HSE12s run on Zr4AsSe2S3 (C2/m, monoclinic) finished: DOS within ~0.4 eV of E_F = 0.348 states/eV per atom
r²SCAN run on HfTi4N (P-1, triclinic) finished: DOS within ~0.4 eV of E_F = 0.827 states/eV per atom
HSE run on Y2NiAs2 (P63/mmc), Er substituting for Y, 1 in 12 finished: DOS within ~0.4 eV of E_F = 0.195 states/eV per atom, spin polarization near the Fermi level = 1.03 %, M_tot per cell = 3.016 μB, maximum atom-resolved spin moment = 3.014 μB
optPBE-vdW run on La6GeBi2Te3 (C2/m, monoclinic), neutral germanium-on-bismuth antisite, 36-atom supercell finished: DOS within ~0.4 eV of E_F = 0.405 states/eV per atom
HISS run on HfRu2FeC (P4/mmm, tetragonal), neutral hafnium vacancy, 30-atom supercell finished: DOS within ~0.4 eV of E_F = 0.232 states/eV per atom, spin polarization near the Fermi level = -37.08 %, M_tot per cell = 16.56 μB, maximum atom-resolved spin moment = 2.602 μB
r²SCAN run on Ta5Nb3C8 (R-3m, rhombohedral), oxygen replacing carbon (site 1 of 4), doped with 12.5% oxygen finished: DOS within ~0.4 eV of E_F = 0.335 states/eV per atom
GGA-PBEsol run on Au2AgAl (P4/mmm, tetragonal), neutral silver vacancy, 32-atom supercell finished: DOS within ~0.4 eV of E_F = 0.290 states/eV per atom
GGA-PBEsol run on Ni2AuCu (P4mm, tetragonal), platinum replacing nickel (12-fold site), sublattice concentration 1/16 finished: DOS within ~0.4 eV of E_F = 1.067 states/eV per atom, spin polarization near the Fermi level = -45.83 %, maximum atom-resolved spin moment = 0.534 μB
r²SCAN run on Mn2AgAl3 (P4/mmm, tetragonal) finished: DOS within ~0.4 eV of E_F = 0.410 states/eV per atom, spin polarization near the Fermi level = -10.98 %, maximum atom-resolved spin moment = 2.861 μB
TASK run on TaSn4S6Se4 (P3m1, trigonal), arsenic replacing sulfur (site 6 of 6), sublattice concentration 1/18 finished: DOS within ~0.4 eV of E_F = 0.254 states/eV per atom
r²SCAN run on ScZrCoSi2 (C2/m, monoclinic) finished: DOS within ~0.4 eV of E_F = 0.539 states/eV per atom
r²SCAN run on La6AgGa (C2/m, monoclinic), zinc replacing silver, sublattice concentration 1/4 (remark: doubtful: it relaxed to a cell whose proportions differ from the given one's by over 8%) finished: DOS within ~0.4 eV of E_F = 0.947 states/eV per atom
r2SCAN+SOC run on YAu2Al3 (P6/mmm, hexagonal), neutral aluminum vacancy, 54-atom supercell finished: DOS within ~0.4 eV of E_F = 0.280 states/eV per atom
r2SCAN+SOC run on Nb3Si2 (P4/mbm), Na substituting for Si, 1 in 12 finished: DOS within ~0.4 eV of E_F = 0.497 states/eV per atom
r²SCAN run on PtCd3Ag (Cm) finished: DOS within ~0.4 eV of E_F = 0.268 states/eV per atom, energy of mixing ΔE_mix (reference states: PtAg4 and PtCd4, both in space group I4/m) = -53.23 meV per atom
DFT-LDA run on Ca2Zn2In (P4/mbm, tetragonal) finished: DOS within ~0.4 eV of E_F = 0.596 states/eV per atom
r2SCAN+rVV10 run on L10 titanium monoaluminide, mercury replacing aluminum, sublattice concentration 1/16 finished: DOS within ~0.4 eV of E_F = 0.809 states/eV per atom
mBEEF run on CoAgAl2 (Fm-3m, cubic) finished: DOS within ~0.4 eV of E_F = 0.567 states/eV per atom
GGA-PBEsol run on Ti5TaSb2 (P-4m2), neutral Ti vacancy (site 2 of 2), 32-atom cell finished: DOS within ~0.4 eV of E_F = 1.279 states/eV per atom
HSEsol run on Zr4GaPN2 (P-6m2, hexagonal) finished: DOS within ~0.4 eV of E_F = 0.235 states/eV per atom
HSE run on Mg3LaAl8 (P3m1, trigonal) finished: DOS within ~0.4 eV of E_F = 0.336 states/eV per atom, shear modulus (VRH average) = 33.54 GPa, VRH-averaged elastic modulus E = 85.83 GPa, c11 = 104.8 GPa, c12 = 42.00 GPa, c13 = 42.33 GPa
r²SCAN run on Rh2NiSn (Fm-3m), Pd substituting for Rh, 1 in 16 (remark: doubtful: the cells may be in different spin or electronic states, so their differences needn't come from the stated change) finished: DOS within ~0.4 eV of E_F = 0.748 states/eV per atom, M_tot per cell = 9.458 μB, maximum atom-resolved spin moment = 0.960 μB
r2SCAN+D3(BJ) run on 4Hb-tantalum disulphide finished: DOS within ~0.4 eV of E_F = 0.503 states/eV per atom
GGA-PBEsol run on YSc2GaO (Cmcm, orthorhombic) finished: DOS within ~0.4 eV of E_F = 0.742 states/eV per atom, shear modulus (VRH average) = 63.40 GPa, VRH-averaged elastic modulus E = 155.8 GPa, maximum zone-centre phonon frequency ω_max of the modelled cell = 416.0 cm⁻¹, energy of mixing ΔE_mix (reference states: Y3GaO and Sc3GaO, both in space group Cmcm) = 38.64 meV per atom, VRH Poisson's ratio = 0.229